Simulation summary

Task: estimate the the Bethe-Salpeter equation (on r²SCAN's bands) result for monoclinic Rb₇Th₂PSe₁₀ in #8.
Answer: BSE binding energy of the lowest singlet exciton 0.910 eV, splitting between the lowest singlet and the first non-dark singlet 0.000 meV and singlet–triplet exchange splitting of the lowest exciton 253.8 meV

Task: estimate the the Bethe-Salpeter equation (on r²SCAN's bands) result for orthorhombic BaCu₂O₄ in #69.
Answer: BSE binding energy of the lowest singlet exciton 1.502 eV, energy of the first bright exciton relative to the lowest singlet exciton 966 meV, splitting between the lowest singlet and the first non-dark singlet 966 meV, total oscillator strength f_tot of the first bright exciton 0.46 per nm³, oscillator strength of the first bright exciton along its strongest polarization direction 1.4 per nm³ and singlet–triplet exchange splitting of the lowest exciton 607.4 meV

Task: estimate the the Bethe-Salpeter equation (on r²SCAN's bands) result for monoclinic Na₃PaO₄ in #13 (gap: G0W0).
Answer: BSE binding energy of the lowest singlet exciton 2.072 eV, energy of the first bright exciton relative to the lowest singlet exciton 787 meV, splitting between the lowest singlet and the first non-dark singlet 412 meV, total oscillator strength f_tot of the first bright exciton 0.12 per nm³, oscillator strength of the first bright exciton along its strongest polarization direction 0.3 per nm³ and singlet–triplet exchange splitting of the lowest exciton 249.2 meV

Task: estimate the the Bethe-Salpeter equation (on r²SCAN's bands) result for rhombohedral Ar₂CrF₁₀ in #166.
Answer: BSE binding energy of the lowest singlet exciton 2.646 eV, energy of the first bright exciton relative to the lowest singlet exciton 1296 meV, splitting between the lowest singlet and the first non-dark singlet 544 meV, total oscillator strength f_tot of the first bright exciton 0.31 per nm³, oscillator strength of the first bright exciton along its strongest polarization direction 0.5 per nm³ and singlet–triplet exchange splitting of the lowest exciton 579.7 meV

Q: What does the Bethe-Salpeter equation (on r²SCAN's bands) give for InTaF6 in Fm-3m?
A: The BSE binding energy of the lowest singlet exciton is 1.628 eV, the singlet–triplet exchange splitting of the lowest exciton is 991.5 meV, the oscillator strength of the first bright exciton along its strongest polarization direction is 0.2 per nm³, the total oscillator strength f_tot of the first bright exciton is 0.22 per nm³, the splitting between the lowest singlet and the first non-dark singlet is 0.000 meV and the energy of the first bright exciton relative to the lowest singlet exciton is 0.000 meV.

Task: estimate the the Bethe-Salpeter equation (on r²SCAN's bands) result for monoclinic Mg₆(NO₃)(OH)₇F₄ in #4.
Answer: BSE binding energy of the lowest singlet exciton 2.554 eV, splitting between the lowest singlet and the first non-dark singlet 2554 meV and singlet–triplet exchange splitting of the lowest exciton 479.2 meV

Q: What does the Bethe-Salpeter equation (on r²SCAN's bands) give for orthorhombic Ta₂O₃Br₃ in #47 (gap: G0W0)?
A: The BSE binding energy of the lowest singlet exciton is 0.619 eV, the splitting between the lowest singlet and the first non-dark singlet is 23 meV and the singlet–triplet exchange splitting of the lowest exciton is 318.1 meV.

Q: What does the Bethe-Salpeter equation (on r²SCAN's bands) give for Ba5PrCoHf5O18 in R3?
A: The BSE binding energy of the lowest singlet exciton is 2.414 eV, the splitting between the lowest singlet and the first non-dark singlet is 1870 meV and the singlet–triplet exchange splitting of the lowest exciton is 676.7 meV.

Q: What does the Bethe-Salpeter equation (on r²SCAN's bands) give for triclinic Mg₁₁Zn(NO₃)₂(OH)₁₄F₈ in #1?
A: The BSE binding energy of the lowest singlet exciton is 3.299 eV, the splitting between the lowest singlet and the first non-dark singlet is 3257 meV and the singlet–triplet exchange splitting of the lowest exciton is 508.9 meV.

Q: What does the Bethe-Salpeter equation (on r²SCAN's bands) give for orthorhombic KMgHF₂ in #51?
A: The BSE binding energy of the lowest singlet exciton is 1.289 eV, the energy of the first bright exciton relative to the lowest singlet exciton is 0.000 meV, the splitting between the lowest singlet and the first non-dark singlet is 0.000 meV, the total oscillator strength f_tot of the first bright exciton is 5.79 per nm³, the oscillator strength of the first bright exciton along its strongest polarization direction is 17.4 per nm³ and the singlet–triplet exchange splitting of the lowest exciton is 666.4 meV.

Task: estimate the the Bethe-Salpeter equation (on r²SCAN's bands) result for CdSe2O5 in C2/c.
Answer: BSE binding energy of the lowest singlet exciton 1.243 eV, energy of the first bright exciton relative to the lowest singlet exciton 0.000 meV, splitting between the lowest singlet and the first non-dark singlet 0.000 meV, total oscillator strength f_tot of the first bright exciton 2.30 per nm³, oscillator strength of the first bright exciton along its strongest polarization direction 6.9 per nm³ and singlet–triplet exchange splitting of the lowest exciton 524.6 meV

Q: What does the Bethe-Salpeter equation (on r²SCAN's bands) give for rhombohedral Cs₂HfGe₂O₆ in #166?
A: The BSE binding energy of the lowest singlet exciton is 0.391 eV, the energy of the first bright exciton relative to the lowest singlet exciton is 0.000 meV and the splitting between the lowest singlet and the first non-dark singlet is 0.000 meV.

Task: estimate the the Bethe-Salpeter equation (on r²SCAN's bands) result for hexagonal Na₂CaNb₄O₈ in #189 (gap: G0W0).
Answer: BSE binding energy of the lowest singlet exciton 0.199 eV, offset of the lowest optically bright exciton above S1 0.000 meV, splitting between the lowest singlet and the first non-dark singlet 0.000 meV, total oscillator strength f_tot of the first bright exciton 1.59 per nm³ and oscillator strength of the first bright exciton along its strongest polarization direction 2.4 per nm³

Task: estimate the the Bethe-Salpeter equation (on r²SCAN's bands) result for triclinic B₂P₂H₁₀ in #1.
Answer: BSE binding energy of the lowest singlet exciton 1.308 eV, energy of the first bright exciton relative to the lowest singlet exciton 0.000 meV, splitting between the lowest singlet and the first non-dark singlet 0.000 meV, total oscillator strength f_tot of the first bright exciton 5.63 per nm³, oscillator strength of the first bright exciton along its strongest polarization direction 16.9 per nm³ and singlet–triplet exchange splitting of the lowest exciton 554.4 meV

Q: What does the Bethe-Salpeter equation (on r²SCAN's bands) give for rhombohedral NaMgScSe₃ in #160 (gap: G0W0)?
A: The BSE binding energy of the lowest singlet exciton is 0.424 eV, the offset of the lowest optically bright exciton above S1 is 36 meV, the splitting between the lowest singlet and the first non-dark singlet is 36 meV, the total oscillator strength f_tot of the first bright exciton is 2.04 per nm³ and the oscillator strength of the first bright exciton along its strongest polarization direction is 3.1 per nm³.

Task: estimate the the Bethe-Salpeter equation (on r²SCAN's bands) result for cuprite-type Ag₂O.
Answer: BSE binding energy of the lowest singlet exciton 0.105 eV, singlet–triplet exchange splitting of the lowest exciton 15.6 meV and splitting between the lowest singlet and the first non-dark singlet 105 meV

Task: estimate the the Bethe-Salpeter equation (on r²SCAN's bands) result for monoclinic C₁₆H₂₀B₂N₂ in #14.
Answer: BSE binding energy of the lowest singlet exciton 0.816 eV, singlet–triplet exchange splitting of the lowest exciton 1363.3 meV, oscillator strength of the first bright exciton along its strongest polarization direction 7.2 per nm³, total oscillator strength f_tot of the first bright exciton 2.40 per nm³, splitting between the lowest singlet and the first non-dark singlet 0.000 meV and energy of the first bright exciton relative to the lowest singlet exciton 0.000 meV

Task: estimate the the Bethe-Salpeter equation (on r²SCAN's bands) result for tetragonal K₂NaGaH₂F₄ in #139.
Answer: BSE binding energy of the lowest singlet exciton 1.532 eV, energy of the first bright exciton relative to the lowest singlet exciton 225 meV, splitting between the lowest singlet and the first non-dark singlet 225 meV, total oscillator strength f_tot of the first bright exciton 4.57 per nm³, oscillator strength of the first bright exciton along its strongest polarization direction 13.7 per nm³ and singlet–triplet exchange splitting of the lowest exciton 1103.4 meV

Task: estimate the the Bethe-Salpeter equation (on r²SCAN's bands) result for Rb6PtGe2O2S6 in P-1.
Answer: BSE binding energy of the lowest singlet exciton 1.405 eV, singlet–triplet exchange splitting of the lowest exciton 394.6 meV and splitting between the lowest singlet and the first non-dark singlet 1045 meV

Task: estimate the the Bethe-Salpeter equation (on r²SCAN's bands) result for tetragonal Rb₂MgBr₄ in #139.
Answer: BSE binding energy of the lowest singlet exciton 0.799 eV, energy of the first bright exciton relative to the lowest singlet exciton 0.000 meV, splitting between the lowest singlet and the first non-dark singlet 0.000 meV, total oscillator strength f_tot of the first bright exciton 3.48 per nm³ and oscillator strength of the first bright exciton along its strongest polarization direction 5.2 per nm³

Q: What does the Bethe-Salpeter equation (on r²SCAN's bands) give for cubic Rb₂LiYCl₆ in #225?
A: The BSE binding energy of the lowest singlet exciton is 1.669 eV, the singlet–triplet exchange splitting of the lowest exciton is 184.2 meV, the oscillator strength of the first bright exciton along its strongest polarization direction is 3.4 per nm³, the total oscillator strength f_tot of the first bright exciton is 3.42 per nm³, the splitting between the lowest singlet and the first non-dark singlet is 428 meV and the energy of the first bright exciton relative to the lowest singlet exciton is 428 meV.

Task: estimate the the Bethe-Salpeter equation (on r²SCAN's bands) result for Rb2Pt in Pn-3m.
Answer: BSE binding energy of the lowest singlet exciton 0.619 eV, singlet–triplet exchange splitting of the lowest exciton 370.4 meV, oscillator strength of the first bright exciton along its strongest polarization direction 1.0 per nm³, total oscillator strength f_tot of the first bright exciton 1.03 per nm³, splitting between the lowest singlet and the first non-dark singlet 0.000 meV and energy of the first bright exciton relative to the lowest singlet exciton 0.000 meV

Q: What does the Bethe-Salpeter equation (on r²SCAN's bands) give for trigonal NaSc(SeO₃)₂ in #147?
A: The BSE binding energy of the lowest singlet exciton is 1.070 eV, the energy of the first bright exciton relative to the lowest singlet exciton is 0.000 meV, the splitting between the lowest singlet and the first non-dark singlet is 0.000 meV, the total oscillator strength f_tot of the first bright exciton is 3.19 per nm³, the oscillator strength of the first bright exciton along its strongest polarization direction is 4.8 per nm³ and the singlet–triplet exchange splitting of the lowest exciton is 678.8 meV.

Task: estimate the the Bethe-Salpeter equation (on r²SCAN's bands) result for trigonal SrPbNdCoTi₂O₉ in #158.
Answer: BSE binding energy of the lowest singlet exciton 1.154 eV, splitting between the lowest singlet and the first non-dark singlet 1073 meV and singlet–triplet exchange splitting of the lowest exciton 628.6 meV

Q: What does the Bethe-Salpeter equation (on r²SCAN's bands) give for B4O5N3H7 in P21?
A: The BSE binding energy of the lowest singlet exciton is 1.672 eV, the singlet–triplet exchange splitting of the lowest exciton is 368.1 meV, the oscillator strength of the first bright exciton along its strongest polarization direction is 22.7 per nm³, the total oscillator strength f_tot of the first bright exciton is 7.58 per nm³, the splitting between the lowest singlet and the first non-dark singlet is 0.000 meV and the energy of the first bright exciton relative to the lowest singlet exciton is 0.000 meV.

Task: estimate the the Bethe-Salpeter equation (on r²SCAN's bands) result for cubic Mg₂Al₃O₆ in #217 (gap: G0W0).
Answer: BSE binding energy of the lowest singlet exciton 0.739 eV, offset of the lowest optically bright exciton above S1 0.000 meV, splitting between the lowest singlet and the first non-dark singlet 0.000 meV, total oscillator strength f_tot of the first bright exciton 6.81 per nm³, oscillator strength of the first bright exciton along its strongest polarization direction 6.8 per nm³ and singlet–triplet exchange splitting of the lowest exciton 1219.9 meV

Task: estimate the the Bethe-Salpeter equation (on r²SCAN's bands) result for orthorhombic GeSe₂ in #72.
Answer: BSE binding energy of the lowest singlet exciton 0.225 eV, splitting between the lowest singlet and the first non-dark singlet 225 meV and singlet–triplet exchange splitting of the lowest exciton 61.4 meV

Q: What does the Bethe-Salpeter equation (on r²SCAN's bands) give for orthorhombic BaPdP₂O₇ in #62?
A: The BSE binding energy of the lowest singlet exciton is 1.536 eV, the splitting between the lowest singlet and the first non-dark singlet is 1273 meV and the singlet–triplet exchange splitting of the lowest exciton is 635.9 meV.

Task: estimate the the Bethe-Salpeter equation (on r²SCAN's bands) result for tetragonal TeSeO₄ in #84.
Answer: BSE binding energy of the lowest singlet exciton 0.676 eV, energy of the first bright exciton relative to the lowest singlet exciton 9 meV, splitting between the lowest singlet and the first non-dark singlet 9 meV, total oscillator strength f_tot of the first bright exciton 5.09 per nm³, oscillator strength of the first bright exciton along its strongest polarization direction 15.3 per nm³ and singlet–triplet exchange splitting of the lowest exciton 517.4 meV

Task: estimate the the Bethe-Salpeter equation (on r²SCAN's bands) result for monoclinic NbSbO₄ in #15.
Answer: BSE binding energy of the lowest singlet exciton 0.315 eV, energy of the first bright exciton relative to the lowest singlet exciton 0.000 meV, splitting between the lowest singlet and the first non-dark singlet 0.000 meV, total oscillator strength f_tot of the first bright exciton 1.55 per nm³, oscillator strength of the first bright exciton along its strongest polarization direction 4.7 per nm³ and singlet–triplet exchange splitting of the lowest exciton 41.6 meV

Task: estimate the the Bethe-Salpeter equation (on r²SCAN's bands) result for trigonal RbNa₂CoV₂O₈ in #164.
Answer: BSE binding energy of the lowest singlet exciton 1.770 eV, energy of the first bright exciton relative to the lowest singlet exciton 1109 meV, splitting between the lowest singlet and the first non-dark singlet 1109 meV and singlet–triplet exchange splitting of the lowest exciton 640.6 meV

Q: What does the Bethe-Salpeter equation (on r²SCAN's bands) give for PbFCl-type CaBrF in P4/nmm?
A: The BSE binding energy of the lowest singlet exciton is 0.778 eV, the energy of the first bright exciton relative to the lowest singlet exciton is 121 meV, the splitting between the lowest singlet and the first non-dark singlet is 121 meV, the total oscillator strength f_tot of the first bright exciton is 7.66 per nm³, the oscillator strength of the first bright exciton along its strongest polarization direction is 11.5 per nm³ and the singlet–triplet exchange splitting of the lowest exciton is 81.0 meV.